Calculated properties

Crystal	Symmetry	Case	experiment	Theory	Remark	Result
hexagonal VRe6B3	P63mc	-	-	r2SCAN meta-GGA	-	B0 366 GPa
monoclinic Mn2V2O7 (manganese(II) pyrovanadate)	C2/m	-	Mn2V2O7 (phase not stated): smallest direct gap 1.75 eV (film, optical, Tauc plot)	r2SCAN meta-GGA	-	calculated smallest valence-to-conduction band separation at the same k-point 2.11 eV
orthorhombic AlNbBr8	Cmcm	-	-	r2SCAN+D4	-	heat of formation -1.12 eV/atom
hexagonal GdScTl	P63/mmc	-	-	r2SCAN meta-GGA	-	average volume per atom 26.4 Å³/atom
tetragonal K2Na2TiS4	P-4	-	-	r2SCAN meta-GGA	-	average volume per atom 26.6 Å³/atom
orthorhombic CsNpO4	Cmcm	NM calculation	-	DFT (PBE)	-	heat of formation -2.46 eV/atom
cubic Ir2Sb	Fm-3m	-	-	DFT (PBE)	-	calculated Eg 0.00 eV
Ge (germanium)	-	-	density 5.35 g/cm³ (diamond type), cohesive energy 3.85 eV per atom (diamond, 0 K)	r2SCAN+rVV10	-	density ρ 5.34 g/cm^3; energy relative to the most stable decomposition products 0 meV atom⁻¹; cohesive energy Ec 4.06 eV/atom
rhombohedral Ca4OCl6	R3m	-	-	DFT (PBE)	-	average volume per atom 26.4 Å³/atom
Ho5Tl3	P63/mcm	-	-	DFT (PBE)	4f levels left out	calculated Eg 0.00 eV
tetragonal Mg2RhH5	P4/nmm	-	-	r2SCAN+rVV10	-	average volume per atom 8.8 Å³/atom
orthorhombic Dy2SeS2	Immm	-	-	r2SCAN+rVV10	-	density ρ 5.73 g/cm^3; energy relative to the most stable decomposition products 14 meV atom⁻¹
tetragonal Mn2PCl	P4mm	-	-	r2SCAN+rVV10	-	magnetic moment per atom 0.00 μ_B/atom
I3Br2Cl	Cmcm	-	-	r2SCAN+rVV10	-	B0 12 GPa
rhombohedral SrEuSe2	R-3m	-	-	r2SCAN+rVV10	-	average volume per atom 29.4 Å³/atom
tetragonal CsNa2Mn3As3	P4/nmm	-	-	r2SCAN meta-GGA	-	density ρ 4.25 g/cm^3; energy relative to the most stable decomposition products 31 meV atom⁻¹; cohesive energy Ec 2.99 eV/atom; DOS at EF 0.15 per eV per atom
tetragonal CsRaBiThO6	P4/nmm	-	-	r2SCAN meta-GGA	-	density ρ 8.59 g/cm^3; cohesive energy Ec 5.23 eV/atom
rhombohedral Sb2SeCl	R-3m	-	-	r2SCAN+rVV10	-	magnetic moment per atom 0.00 μ_B/atom
trigonal Rh3TiTe6	P-31c	NM calculation	-	r2SCAN meta-GGA	-	average volume per atom 23.5 Å³/atom
tetragonal NiRhHg4	P4/mmm	-	-	r2SCAN meta-GGA	-	modulus of elasticity in shear 37 GPa; Young's modulus 98 GPa
trigonal MnAs2O6	P-31m	-	-	r2SCAN+U+rVV10	-	magnetic moment per atom 0.00 μ_B/atom
tetragonal FeSbO4 (ferric antimonate)	P-421m	-	-	r2SCAN+U	-	heat of formation -1.70 eV/atom
RbGdO2	R-3m	-	-	r2SCAN meta-GGA	-	maximum local moment m_max 6.87 μB; saturation magnetization 0.00 T; energy of the lowest non-ferromagnetic order relative to the ferromagnetic state -4 meV per magnetic atom
SrLa2ON2	Immm	-	-	HSE06 hybrid DFT	-	calculated smallest valence-to-conduction band separation at the same k-point 1.69 eV; density ρ 6.23 g/cm^3; energy relative to the most stable decomposition products 24 meV atom⁻¹
NbVF6	P21/c	-	-	r2SCAN+rVV10	-	maximum local moment m_max 2.10 μB; saturation magnetization 0.42 T; energy of the lowest non-ferromagnetic order relative to the ferromagnetic state 9.9 meV per magnetic atom
KNaHg2Cl6	Pmc21	-	-	r2SCAN+rVV10	-	average volume per atom 25.6 Å³/atom
hexagonal LuAuGe	P63mc	-	-	r2SCAN meta-GGA	-	B0 107 GPa
trigonal La2I3	P-3m1	-	-	r2SCAN+rVV10	-	calculated Eg 0.00 eV
orthorhombic K3AsTe4	Pnma	-	-	r2SCAN+rVV10	-	first-step O2 uptake by mass 1.5 %
KRuO3	R-3	-	-	r2SCAN+rVV10	-	magnetic moment per atom 0.00 μ_B/atom
tetragonal RbLi3TiO4	I4/m	-	-	r2SCAN meta-GGA	-	magnetic moment per atom 0.00 μ_B/atom
hexagonal TcN (technetium mononitride)	P63mc	NM calculation	-	r2SCAN meta-GGA	-	B0 283 GPa